Computed values

HfPdCuGa (space group F4̄3m) | LDA (remark: doubtful: it includes the strain energy of another functional's geometry) | formation energy -0.53 eV/atom
In₂SeS (space group Imm2) | PET-OMAD-S+D3(BJ) (machine-learned potential) | bulk modulus 36 GPa
MnPt₇Si₂ (space group I4/mmm), (1 0 0) surface plane, 5.9 Å slab | LDA (remark: not the ground state; doubtful: it includes the strain energy of another functional's geometry) | surface energy 2.38 J/m2
Na2PdSe2 (space group Cmc21), (100) surface, 5.5 Å film | SCAN+rVV10 | work function 4.11 eV
Cu3Au-type MnPt₃, (3 1 1) surface plane, 4.7 Å slab | PBEsol | mean distance to the nearest neighbour 2.540 Å | distance between the film's outermost nuclei 3.318 Å | shortest distance between two atoms 2.477 Å
Sr₂Ca₄La (space group P3m1) | MACE-MPA-0 (machine-learned potential) | formation energy 0.05 eV/atom
Ba₈ZnGa₂ (space group C2/m), (1 1 0) surface plane, 16.4 Å slab | HSEsol | calculated band gap 0.00 eV
NbFeNi2 (space group I4/mmm), Ta substituting for Nb, 1 in 9 | PBEsol+DMFT | largest lasting moment of a d shell in the paramagnet 1.291 μB | largest instantaneous moment of a d shell 2.092 μB
BaAl₄SeS₆ (space group P1), middle impurity pair | r2SCAN-L (remark: doubtful: it includes the strain energy of another functional's geometry) | interaction energy of the pair (negative for attraction) -0.023 eV
TaMo₄S₆Se₄ (space group Cm), substitutional I on the Se site (site 2 of 4), substituted fraction x = 1/8 | rev-vdW-DF2 | density of states within about 0.4 eV of the Fermi level 0.163 states/eV per atom
Y4Lu4C3N (space group C2/m) | r2SCAN | density 7.213 g/cm³ | mean distance to the nearest neighbour 2.414 Å | lattice constant a 12.20 Å | lattice constant b 7.066 Å | lattice constant c 7.200 Å | β of the conventional cell 124.9 °
Ba₂SeTe (space group P4/mmm), neutral Ba monovacancy (next to 4 Se and 2 Te), 32-atom supercell, referenced to the pure elements | r2SCAN+rVV10 | formation energy 7.34 eV
HfSeTe (space group F-43m), (110) surface, 11.0 Å film | r2SCAN | ionization energy 5.33 eV
copper(II) orthovanadate (Cu₃V₂O₈), film, in (001) orientation,, ca. 12 Å thick, outermost oxygen exchanged for sulfur | PBEsol | calculated band gap 0.00 eV
Pt₃Ag₅ (space group R3̄m), neutral Pt monovacancy, 32-atom supercell | HISS | density of states within about 0.4 eV of the Fermi level 0.302 states/eV per atom
ZnTa2O6 (space group P42/mnm), (001) surface, 4.6 Å film | PBEsol | ionization energy 8.15 eV